* chrome carbide (Cr₃C₂) [Cmcm], ε = +2.4% along [010], all other strain components zero: TPSS theoretical energy band gap 0.00 eV; vs lab value: unstrained Cr3C2 (Pnma): band gap = 0 eV (metallic, no gap)
* Bi₂YS₄Cl [C2/m], lattice fixed to that of Bi₂InS₄Cl: DFT-PBEsol bulk modulus 64 GPa
* titanium copper silver fluoride TiCuAgF₈ [P3m1]: DFT-PBEsol net magnetization 0.04 μB per atom
* calcium silver mercury arsenide Ca₂AgHgAs₂ [P6̄m2], lattice fixed to that of Ca₂AgAuAs₂: DFT (r2SCAN) D(E) averaged from about 0.2 eV below to about 0.2 eV above E_F 0.485 states/eV per atom
* francium rubidium potassium chloride FrRbK₂Cl₄ [P2/m]: DFT (r2SCAN) effective mass of electrons 0.43 m₀
* Nb3WTi2C6 [P-3m1]: PET-OMAD-S (machine-learned potential) ΔE_f -0.63 eV/atom
* uranium tungsten boride UWB₄ [Cmmm], (001) plane strained biaxially by +3%: DFT-PBEsol (remark: doubtful) net magnetization 0.05 μB per atom
* Co₅Ni₇ intermetallic [Cmmm]: MACE-MPA-0 (machine-learned potential) lowest zone-center optical phonon frequency (negative if imaginary) 112.5 cm-1
* YCoOsGe2 [I-4m2]: WC D(E) averaged from about 0.2 eV below to about 0.2 eV above E_F 0.444 states/eV per atom
* rock-salt zinc oxide [Fm3̄m], uniaxially strained by -0.5% along [111]: TASK effective mass of electrons 0.24 m₀; vs lab value: unstrained ZnO (phase not stated): electron mass = 0.24 m_e (single crystal, bare mass, above LO phonon frequency, Faraday effect)
* TiAg [I41/amd]: DFT (r2SCAN) bulk modulus 112 GPa
* beryllium cadmium mercury selenide BeCdHgSe₃ [P3m1], (0001) plane strained biaxially by +1%: DFT (r2SCAN) theoretical energy band gap 0.73 eV
* LuNiGa₅ intermetallic [P4/mmm]: hybrid DFT (HSE06) (remark: without LO-TO splitting) highest optical phonon frequency at Γ 236 cm-1
* Ca2BiSbO6 [C2/m], on the lattice of Ba2BiSbO6: DFT-PBEsol effective mass of electrons 0.56 m₀
* neodymium iron chromium oxide Nd₂FeCrO₆ [P4/mmm]: DFT-PBEsol net magnetization 1.16 μB per atom
* Bi₄P₂Se₃ [P3̄m1]: MACE-MPA-0+D3(BJ) (machine-learned potential) bulk modulus 45 GPa